1. Ta4Nb5W2 (space group P-1): r2SCAN volumetric mass density 13.38 g/cm³, energy above the lowest-energy combination of other phases 26 meV/atom, cohesive energy E_c 7.28 eV atom⁻¹, density of states at the Fermi energy 1.09 per eV per atom